DFT results

According to r2SCAN meta-GGA, neutral V_As in YAsTe [P4/nmm, no. 129] (periodic cell with 48 atoms) has a mean radial shift ⟨Δr⟩ of the defect's first neighbours (negative if inward) of 0.033 Å and a largest displacement of a host atom of 0.102 Å.

According to r2SCAN+D3(BJ), neutral V_I in TiClI2 [Cmcm, no. 63] (periodic cell with 32 atoms) has a mean radial shift ⟨Δr⟩ of the defect's first neighbours (negative if inward) of 0.308 Å and a largest displacement of a host atom of 0.546 Å.